Calculated properties

We ran r2SCAN meta-GGA on CrAsTe (space group P213) and found that its total magnetic moment per atom is 1.00 μ_B/atom.

We ran HSEsol on Pd2AgAuSb8 (palladium silver gold antimonide) (space group I4/mmm) and found that its theoretical band gap is 0.00 eV.

We ran mBEEF on a neutral Rh vacancy in Ir7Rh (space group Fm-3m) (32-atom cell) and found that its DOS within ~0.4 eV of EF is 1.014 states/eV per atom.

We ran HSE06 hybrid DFT on phosphorus-site silicon (Si_P) (next to 1 Al and 3 Ga) in Ga6AlP2As5 (space group Cm) (substituted fraction x = 1/6) (remark: doubtful: it includes the strain energy of another functional's geometry) and found that its substitution energy is 2.25 eV.

When the (10-10) surface of Zn3SeTe2 (space group P63mc) (7.2 Å film) is calculated with DFT-LDA (remark: doubtful: it includes the strain energy of another functional's geometry), the surface energy is 0.41 J/m².

We ran HSE06 hybrid DFT on a (100)-oriented slab of Rh3Pt7 intermetallic (slab thickness ca. 14 Å, Miller indices {110} in the underlying cubic lattice, Au substitution at the outermost Pt positions) and found that its theoretical band gap is 0.00 eV.

When Zr3ZnO (zirconium zinc oxide) (space group Cmcm) is calculated with BEEF-vdW, the DOS within ~0.2 eV of EF is 0.720 states/eV per atom.

We ran MS0 on arsenic-site antimony (Sb_As) in Ta4AuC2As (space group P-6m2) (substituted fraction x = 1/4) and found that its DOS within ~0.4 eV of EF is 0.347 states/eV per atom.